According to PBEsol, orthorhombic Li<sub>3</sub>SbSe<sub>2</sub>Te<sub>2</sub> (#35) (remark: without LO-TO splitting) has a highest phonon wavenumber at q = 0 (without LO–TO splitting) of 364 cm^-1.